Crystal; Space group; Theory; Computed energy gap [eV]
CdCN2; R-3m; DD-r²SCANH; 4.55
H₂InBr₅; P1, No. 1; rVV10; 2.21
Rh₂ZnIn intermetallic; P4/mmm, No. 123; LDA; 0.00
rubidium rhodium telluride RbRhTe₂; R3̄m, No. 166; GW (G0W0@HSE06); 1.69